Calculated properties

1. α-cristobalite SiO2(101) with 2.4 OSiMe3 and 2.4 OH per nm², O atom (in a molecule with no bond to the surface; bonded to C and Si; one of 3 alike) of intact adsorbed Si(nPr)(OMe)3, coverage 0.61 per nm²: r2SCAN ΔSCF on r2SCAN+rVV10 geometries (remark: not checked against measurements; one of several forms of this termination) core-level O 1s binding-energy shift (relative to O bonded to C and Si in gaseous Si(nPr)(OMe)3) -0.41 eV, initial-state part of the O 1s shift (relative to O bonded to C and Si in gaseous Si(nPr)(OMe)3) 0.41 eV, final-state (screening) part of the O 1s shift (relative to O bonded to C and Si in gaseous Si(nPr)(OMe)3) -0.82 eV
2. amorphous InGaZnO_x (In/Ga/Zn molar ratio 1/3/2), O atom (neighbours Zn at 1.90 Å (which has 4 O), Ga at 1.91 Å (5 O), In at 2.16 Å (5 O); 2.44 Å from the defect) at interstitial H (charge -1; as H on metal; nearest metals In at 1.9 Å, Ga at 1.9 Å, Zn at 2.0 Å, Ga at 3.1 Å and Ga at 3.3 Å): HSE06 ΔSCF on r2SCAN geometries (remark: not checked against measurements; a learned potential made the glass; usually not the lowest form at this charge; without the cell's charged background, about 0.2 eV higher per unit of positive charge) O 1s core-level shift (CLS) from the mean O binding energy in the pristine film -1.04 eV
3. amorphous HfO2 on amorphous InGa3Zn2O8, O atom (bonded to 3 Ga at 1.86 to 1.87 Å; 2.9 Å from the defect's centre; 3.3 Å into the amorphous InGa3Zn2O8 from the interface) at an O vacancy with added F (charge +1; 1.1 Å into the amorphous InGa3Zn2O8 from the interface) in a stack: PBEsol ΔSCF on HSE06 geometries (remark: atoms' shifts narrowly missed their lab check; one small model of the interface; includes a wider rearrangement of the stack) O 1s core-level shift (CLS) referenced to the same atom in the defect-free cell 0.77 eV, O 1s initial-state shift referenced to the same atom without the defect 0.55 eV, final-state relaxation contribution to the O 1s BE shift vs. the same atom with no defect 0.22 eV
4. bare amorphous Al2O3, O atom (in C2H5O; bonded to C, and to Al of the surface; accepting an H bond from O) of reacted EtOH (split into C2H5O (on Al) and H (on O)), coverage 0.90 per nm²: r2SCAN ΔSCF on r2SCAN+rVV10 geometries (remark: not checked against measurements; one small patch, and a learned potential made the glass; other products may be lower) O 1s core-level binding-energy shift from O bonded to H and C in ethanol vapor -1.72 eV, initial-state part of the O 1s shift (relative to O bonded to H and C in gaseous EtOH) 0.08 eV, final-state (screening) part of the O 1s shift (relative to O bonded to H and C in gaseous EtOH) -1.80 eV
5. MgO [Fm-3m], Cu on Mg's site, charge -1, atom: O with 5 Mg at 2.00 to 2.08 Å and 1 Cu at 2.23 Å, 2.2 Å from the defect: PBEsol ΔSCF on r2SCAN geometries (remark: such values missed their lab check) O 1s XPS chemical shift relative to the defect-free host -0.81 eV
6. bare Mo(110), O atom (bonded to C and Ti, and to Mo of the surface; one of 4 alike) of intact adsorbed Ti(OMe)4, coverage 0.89 per nm²: PBEsol ΔSCF on r2SCAN+rVV10 geometries (remark: not checked against measurements) core-level O 1s binding-energy shift (relative to O bonded to C and Ti in gaseous Ti(OMe)4, after adding the adsorbate-free surface's work function) -0.59 eV
7. monoclinic O2Zr [P2_1/c], osmium incorporated on the zirconium sublattice, charge -2, atom: O with 3 Zr at 2.13 to 2.29 Å and 1 Os at 2.32 Å, 2.3 Å from the defect: HSE06 ΔSCF on r2SCAN geometries (remark: such values missed their lab check) O 1s binding energy shift with respect to the corresponding site in the pristine bulk -0.84 eV, O 1s core-level shift with respect to the site-averaged pristine bulk value -0.59 eV
8. amorphous In-Ga-Zn oxide (In:Ga:Zn = 1:4:1), O atom (neighbours Ga at 1.87 Å (which has 4 O), Ga at 1.90 Å (5 O), Zn at 2.00 Å (4 O)), defect-free, quenched sample 4: r2SCAN ΔSCF (remark: not checked against measurements; a learned potential made the glass) O 1s core-level shift (CLS) from the mean O binding energy in the pristine film -0.32 eV
9. pristine TiN (100) facet, O atom (in C4H10O3P; bonded to H and P) of reacted BuPO3H2 (split into C4H10O3P (on Ti) and H (on Ti)), coverage 0.56 per nm²: PBEsol ΔSCF on r2SCAN+rVV10 geometries (remark: not checked against measurements; other products may be lower; the hole is probably overscreened in this small cell) core-level O 1s binding-energy shift (relative to O bonded to H and P in gaseous BuPO3H2, after adding the adsorbate-free surface's work function) -4.18 eV
10. SiO2-capped Si0.75Ge0.25(110) pseudomorphically strained to silicon, O atom (bonded to 1 H at 0.97 Å and 2 Si at 1.74 to 1.87 Å; bonded to the added H; 1.0 Å into the amorphous SiO2 from the interface) at interstitial H (charge +1; 1.2 Å into the amorphous SiO2 from the interface) in a stack: PBEsol ΔSCF on HSE06 geometries (remark: atoms' shifts narrowly missed their lab check; one small model of the interface) O 1s BE shift (reference: mean peak position inside the amorphous SiO2, defect absent) 2.01 eV, initial-state contribution to the O 1s core-level shift relative to the mean line position inside defect-free amorphous SiO2 2.91 eV, final-state contribution to the O 1s core-level shift relative to the mean line inside defect-free amorphous SiO2 -0.90 eV
11. Ge(001) with an overlayer of HfO2, O atom (bonded to 2 Hf at 1.95 to 2.01 Å with an angle of 166°; 3.6 Å from the defect's centre; 2.5 Å into the amorphous HfO2 from the interface) at a Ge dangling bond (backed by two Ge and one O) with added Cl (charge 0; 0.1 Å into the amorphous HfO2 from the interface) in a stack: r2SCAN ΔSCF on HSE06 geometries (remark: atoms' shifts narrowly missed their lab check; one small model of the interface) O 1s BE shift (reference: mean peak position inside the amorphous HfO2, defect absent) -1.12 eV
12. amorphous Ga-Zn oxide (Ga:Zn = 2:1), O atom (neighbours Ga at 1.83 Å (which has 4 O), Ga at 1.85 Å (4 O), Zn at 1.97 Å (4 O); 3.06 Å from the defect) at an O vacancy (charge +2; the missing O was bonded to 3 Ga; nearest metals Ga at 2.7 Å, Ga at 2.7 Å, Ga at 3.3 Å, Zn at 3.3 Å and Ga at 3.3 Å): r2SCAN ΔSCF (remark: not checked against measurements; a learned potential made the glass; without the cell's charged background, about 0.2 eV higher per unit of positive charge) O 1s core-level shift (CLS) from the mean O binding energy in the pristine film 0.45 eV
13. amorphous In-Zn oxide (In:Zn = 2:1), O atom (of a hydroxyl; neighbours In at 2.17 Å (which has 6 O), In at 2.23 Å (6 O); H at 0.986 Å; 0.99 Å from the defect) at interstitial H (charge -1; as a hydroxyl; nearest metals Zn at 2.5 Å, In at 2.6 Å, In at 2.6 Å, Zn at 2.7 Å and In at 2.9 Å): r2SCAN ΔSCF (remark: a learned potential made the glass; it may ionize in a larger cell; metals trap two of the electrons, and in HSE06 such forms are almost never as stable as charge +1; includes a lasting rearrangement of the glass; without the cell's charged background, about 0.2 eV higher per unit of positive charge) O 1s core-level shift (CLS) from the mean O binding energy in the pristine film 1.17 eV
14. fluorinated monoclinic HfO2(001), with 7.6 bridging F per nm², O atom (in C2H5O; bonded to C, and to Hf of the surface) of reacted Si(OEt)4 (split into C6H15O3Si (on Hf and O) and C2H5O (on Hf)), coverage 0.95 per nm²: r2SCAN ΔSCF on r2SCAN+rVV10 geometries (remark: not checked against measurements; one of several forms of this termination; the surface is metastable, as it has a lower form; other products may be lower) O 1s BE shift from O bonded to C and Si in TEOS vapor -1.12 eV, initial-state part of the O 1s shift (relative to O bonded to C and Si in gaseous Si(OEt)4) 0.66 eV, final-state (screening) part of the O 1s shift (relative to O bonded to C and Si in gaseous Si(OEt)4) -1.78 eV
15. Hf0.5Zr0.5O2 on SiO2 (both amorphous), O atom (bonded to 2 Zr at 2.05 to 2.15 Å and 1 Hf at 2.21 Å; 1.5 Å from the defect's centre; 3.2 Å into the amorphous Hf0.5Zr0.5O2 from the interface) at an O vacancy (charge +2; 2.7 Å into the amorphous Hf0.5Zr0.5O2 from the interface) in a stack: HSE06 ΔSCF (remark: atoms' shifts narrowly missed their lab check; one small model of the interface; includes a wider rearrangement of the stack; atoms move off their sites) O 1s BE shift (reference: mean peak position inside the amorphous Hf0.5Zr0.5O2, defect absent) 0.46 eV
16. (2×2)-O_hcp/Ru(0001) at θ_O = 0.25, O atom (bonded to C and Hf, and to Ru of the surface) of intact adsorbed Hf(MeCp)2Me(OMe), coverage 0.57 per nm²: PBEsol ΔSCF on r2SCAN+rVV10 geometries (remark: not checked against measurements; at best metastable, as a reacted form is lower) core-level O 1s binding-energy shift (relative to O bonded to C and Hf in gaseous Hf(MeCp)2Me(OMe), after adding the adsorbate-free surface's work function) -0.47 eV
17. amorphous In-Zn oxide (In:Zn = 1:1), O atom (neighbours Zn at 1.92 Å (which has 4 O), In at 2.16 Å (6 O), In at 2.26 Å (5 O), In at 2.28 Å (6 O)), defect-free, quenched sample 7: HSE06 ΔSCF on r2SCAN geometries (remark: not checked against measurements; a learned potential made the glass) O 1s core-level shift (CLS) from the mean O binding energy in the pristine film -0.11 eV
18. amorphous InGaZnO_x (In/Ga/Zn molar ratio 2/1/3), O atom (neighbours Zn at 1.94 Å (which has 5 O), In at 1.98 Å (6 O), In at 2.03 Å (6 O); 2.8 Å from the defect) at interstitial H (charge -1; as H on metal; nearest metals Ga at 1.6 Å, Zn at 1.9 Å, Zn at 3.1 Å, In at 3.2 Å and In at 3.3 Å): LAK ΔSCF on r2SCAN geometries (remark: not checked against measurements; a learned potential made the glass; usually not the lowest form at this charge; includes a lasting rearrangement of the glass; without the cell's charged background, about 0.2 eV higher per unit of positive charge) O 1s core-level shift (CLS) from the mean O binding energy in the pristine film -0.72 eV
19. 4H-CSi, pair made of oxygen incorporated on the carbon sublattice and a silicon-on-carbon antisite, 4H polytype, charge +2, on the C site with 4 Si at 1.88 to 1.90 Å and the C site with 4 Si at 1.89 Å, atom: O with 3 Si at 1.87 to 1.88 Å, part of the defect: PBEsol ΔSCF on r2SCAN geometries (remark: such values missed their lab check) O 1s core-level binding energy shift relative to substitutional O on the C site in charge state +2 -0.15 eV
20. amorphous HfO2 on amorphous In3GaZn2O8, O atom (bonded to 3 In at 2.17 to 2.42 Å and 1 Hf at 2.21 Å; 5.0 Å from the defect's centre; 1.1 Å into the amorphous In3GaZn2O8 from the interface) at an O vacancy (charge 0; 0.1 Å into the amorphous HfO2 from the interface) in a stack: r2SCAN ΔSCF on HSE06 geometries (remark: atoms' shifts narrowly missed their lab check; one small model of the interface) O 1s BE shift (reference: mean peak position inside the amorphous In3GaZn2O8, defect absent) 0.07 eV
21. amorphous InGaZnO_x (In/Ga/Zn molar ratio 4/1/1), O atom (neighbours In at 2.12 Å (which has 6 O), In at 2.15 Å (4 O), In at 2.22 Å (6 O), In at 2.33 Å (5 O); 2.38 Å from the defect) at an O vacancy (charge 0; the missing O was bonded to 4 In; nearest metals In at 1.6 Å, In at 1.9 Å, In at 2.0 Å, In at 2.7 Å and In at 3.6 Å): LAK ΔSCF on r2SCAN geometries (remark: not checked against measurements; a learned potential made the glass) O 1s core-level shift (CLS) from the mean O binding energy in the pristine film -0.08 eV
22. a-In-Ga-O (cation ratio In:Ga = 2:1), O atom (neighbours Ga at 1.84 Å (which has 5 O), In at 2.09 Å (4 O), In at 2.17 Å (5 O); 2.44 Å from the defect) at an O vacancy holding two H (charge 0; as two H on metals; the missing O was bonded to 2 In and 1 Ga; nearest metals Ga at 1.9 Å, In at 2.0 Å, In at 2.1 Å, In at 3.4 Å and In at 3.8 Å): LAK ΔSCF on r2SCAN geometries (remark: not checked against measurements; a learned potential made the glass; the structure isn't a minimum in HSE06; includes a lasting rearrangement of the glass) O 1s core-level shift (CLS) from the mean O binding energy in the pristine film -0.20 eV
23. hydroxylated β-Ga2O3(010), with 5.8 terminal OH and 5.8 bridging OH per nm², O atom (bonded to O and Ga of the surface; accepting an H bond from O) of reacted atomic O (turned into HO2 (with OH from the slab, on Ga)), coverage 0.73 per nm²: r2SCAN ΔSCF on r2SCAN+rVV10 geometries (remark: not checked against measurements; other products may be lower; less sure, as electrons probably drifted into a level that the hole pulls down) O 1s binding energy shift relative to O bonded to 2 H in gas-phase H2O -2.48 eV, final-state contribution to the O 1s core-level shift relative to O bonded to 2 H in gas-phase H2O -3.39 eV
24. amorphous In-Ga-Zn oxide (In:Ga:Zn = 10:1:1), O atom (neighbours Ga at 1.88 Å (which has 4 O), Zn at 1.97 Å (4 O), In at 2.22 Å (5 O), In at 2.33 Å (5 O); 2.85 Å from the defect) at interstitial H (charge -1; as H on metal; nearest metals In at 1.8 Å, Zn at 2.7 Å, In at 2.9 Å, In at 3.3 Å and Ga at 3.3 Å): r2SCAN ΔSCF (remark: not checked against measurements; a learned potential made the glass; the structure isn't a minimum in HSE06; usually not the lowest form at this charge; without the cell's charged background, about 0.2 eV higher per unit of positive charge) O 1s core-level shift (CLS) from the mean O binding energy in the pristine film 0.53 eV